* V$_3$CSe (Cmcm): DFT-r2SCAN bulk modulus B 103 GPa
* Pb$_2$BrClF$_2$ (P4mm): r2SCAN+rVV10 bulk modulus B 52 GPa
* PtScP (P$\bar{6}$m2): DFT-r2SCAN bulk modulus B 145 GPa
* InYSe$_3$ (Cmc2$_1$): r2SCAN+rVV10 bulk modulus B 32 GPa